At the r2SCAN+rVV10 level, HfSiGe2O8 (Pmmm) shows a hole mass (harmonic mean over directions) of 1.796 m_e.
According to DFT (r2SCAN), BaAgAuS2 (Cmme) has a hole mass (harmonic mean over directions) of 0.384 m_e.